Compound & Space group & System & Method & Result \\
\hline
CdHg2S3 & C2 & - & r²SCAN & theoretical density 6.92 g/cm^3; ΔE vs. competing phases 25 meV per atom; crystal binding energy relative to isolated atoms 2.21 eV per atom \\
H9Li2Ni6Rh & P-3m1 & - & r²SCAN & compression modulus 140 GPa \\
GeMg2Sb4Sn & I-4 & - & r²SCAN & shear modulus G 20 GPa; elastic modulus (E) 51 GPa \\
Ba4CrHfMo2O12 & R-3m & double counting: following, bands: r2scan, kelvin: 600 & r2SCAN+DMFT at 600 K & resistivity change with the assumed scattering rate scaled by 0.1 21 %; DMFT power factor in the paramagnetic state at 600 K 0.3 μW/(cm K²); κ_el (DMFT, PM phase, T = 600 K) 1.4 W/mK \\